DFT results

[r²SCAN+rVV10] amorphous SiCN:H with a hydrogen content of 39 at.% (simulation cell Si36N22C28H54), one NO molecule, saddle point at one cell's bottleneck, ring of 12 Si + 5 C + 7 N, center 1.37 Å from the closest atom of the pristine glass, closest contact d(O–H) = 2.02 Å (remark: the glass is a bond-switching model; the search can miss sites where the gas takes an electron or reacts; the top is approximate, as no saddle converged): highest harmonic eigenfrequency of the guest with the glass immobilised = 1910 1/cm, 2nd highest harmonic normal-mode frequency of the gas species with the glass network fixed = 270 1/cm, 3rd largest harmonic wavenumber of the guest species with the host immobilized = 240 1/cm, guest harm. vib. freq. (4th highest, glass fixed) = 220 1/cm, guest harm. vib. freq. (5th highest, glass fixed) = 200 1/cm
[r²SCAN+rVV10] amorphous SiO2 with 4.1 OH per nm², reaction [C4H7O2]* + Ru(EtCp)2 → EtCp* + [C4H7O2]Ru(EtCp) (Ru(EtCp)2 = bis(ethylcyclopentadienyl)ruthenium) at a full inhibitor layer of butanoic acid (bound by nPrCOOH + OH* → C4H7O2* + H2O; 3.4 per nm²), 1.45 nm² cell (remark: not checked against measurements; one patch of a glass that a learned potential made; the by-product is still bonded; the slab has a lower form): energy of the byproduct-bound intermediate relative to the separated reactants = 2.17 eV
[r²SCAN-D4//PBE0-D3(BJ)] gas-phase reaction AlH3(OMe2) → AlH3 + Me2O (remark: this method missed its lab check): DH_298 (bond dissociation enthalpy) = 100.1 kJ/mol
[r²SCAN on r²SCAN+rVV10 geometries] aminated m-HfO2(001) (3.8 μ-NH2 nm⁻², 3.8 μ-OH nm⁻²), C atom (bonded to 2 H, C and S) of intact adsorbed EtSH, adsorption density 0.95 nm⁻² (remark: the surface is metastable, as it has a lower form): initial-state Bader charge of C (no core hole) = -0.13 e, q_Bader(C) with the core hole (hole charge included) = -1.07 e, Bader electron gain ΔN of the adsorbate in response to core ionization (overestimates the transferred charge) = 0.16